Calculated properties

According to RPBE, a Si dangling bond (backed by three Si, a centre of the Pb family) near the interface of HfO$_2$ over a SiO$_2$ interfacial layer on Si(110) (0.6 Å into the Si from interface 4, the lower (110) face of Si against SiO2, total charge 0, reaction: Si• + H2 → Si-H + H) (remark: one path at one site in one model; the same calculation in HSE06 missed its lab check) has an energy of the separated products relative to the separated reactants of 1.28 eV.

According to HSE06, a Si dangling bond (backed by three Si, a centre of the Pb family) near the interface of SiO$_2$ on strained Si$_{0.75}$Ge$_{0.25}$(110), lattice-matched in-plane to Si (0.7 Å into the Si0.75Ge0.25 from interface 2, total charge 0, reaction: Si• + HF → Si-F + H) (remark: one path at one site in one model; not checked against measurements) has an energy of the separated products relative to the separated reactants of 0.60 eV.

According to RPBE, a Ga dangling bond (backed by two Sb and one O) near the interface of Al2O3 on Ga-terminated GaSb(001) (0.2 Å into the GaSb from interface 1, the upper cation-terminated (001) face of GaSb against Al2O3, total charge 0, reaction: Ga• + H2 → Ga-H + H) (remark: one path at one site in one model; not checked against measurements) has an energy of the separated products relative to the separated reactants of 2.01 eV.

According to HSE06, Ge dangling bond back-bonded to two Ge and one O near the SiO$_2$/Ge(001) interface (0.6 Å into the Ge from interface 1, total charge 0, reaction: Ge• + H2 → Ge-H + H) (remark: one path at one site in one model; not checked against measurements) has an energy of the separated products relative to the separated reactants of 1.40 eV.